Simulation summary

1. InP, vacancy–P complex (VIn–PIn), charge 0, spin 1/2, about Cs symmetry, nucleus: P with 3 In at 2.55 to 2.56 Å, with the most spin: DFT-HSE06 (remark: a lower, rearranged state exists; the isotropic part lacks core polarization) isotropic hfcc a(³¹P) 285 MHz, ³¹P anisotropic hyperfine coupling constant b (A∥ = a + 2b) 239 MHz